Ba-Ag-Sn compound Ba3Ag2Sn2, (001)-oriented slab, thickness ≈ 8 Å, indices referred to the ordered cell | HSE06 | electron work function 2.67 eV
CeCu2Si2 (cerium copper silicide) (I4/mmm), (1 0 0) facet, slab thickness = 6.0 Å | r2SCAN | mean density of states in a window of roughly ±0.2 eV centred on E_F 1.392 states/eV per atom
ScIn2Al2N5 (scandium indium aluminum nitride) (Cm), neutral aluminum vacancy defect (VAl) (site 2 of 2), 30-atom supercell | r2SCAN (remark: doubtful: the moment doesn't fit the electron count, so bands are partly filled on this k-mesh) | total magnetization of the cell 2.704 μB | highest spin magnetic moment among all atomic sites 0.555 μB
ThSi2-type YSi2 (I4_1/amd), tantalum dopant on an yttrium site (TaY), substituted fraction x = 1/10 | PBEsol+U | mean density of states in a window of roughly ±0.4 eV centred on E_F 0.431 states/eV per atom
LaAuCuGa2 (P4/nmm) | r2SCAN | average volume per atom 19.4 Å3/atom
Y3RhAl3Ge2 (yttrium rhodium aluminum germanide) (P-62m) | PBEsol | mean density of states in a window of roughly ±0.4 eV centred on E_F 0.301 states/eV per atom
U-Ni-Sn compound UNi4Sn (F-43m), lead dopant on a tin site (PbSn), substituted fraction x = 1/4 | PBEsol | spin polarisation near the Fermi level 45.28 % | highest spin magnetic moment among all atomic sites 1.035 μB
Sc5In2Al (Fmmm), Zn substituting for Al, 1 in 4 | r2SCAN | mean density of states in a window of roughly ±0.4 eV centred on E_F 1.088 states/eV per atom
L12 NbRu3 | TM | mean density of states in a window of roughly ±0.4 eV centred on E_F 1.108 states/eV per atom
hexagonal GeSb4Te7, scandium dopant on an antimony site (ScSb) (site 1 of 2), substituted fraction x = 1/12 | PBEsol | calculated largest spacing between adjacent energy levels near the Fermi level 0.419 eV | calculated energy of the lowest unoccupied state relative to the highest occupied state 0.419 eV; vs expt.: GeSb4Te7 (amorphous): optical gap = 0.5 eV (film, optical transmission)
InCrO3 (indium chromium oxide) (R-3), (0001) facet, slab thickness = 9.4 Å | HSE06 | VBM depth below vacuum 5.72 eV
Cr2WMoN4 (chromium tungsten molybdenum nitride) (P3m1), tin dopant on a chromium site (SnCr) (site 2 of 4), doped with 25% tin | PBEsol+DMFT | largest paramagnetic-state d-shell local moment at long times 2.325 μB | largest equal-time local magnetic moment of any d shell 2.728 μB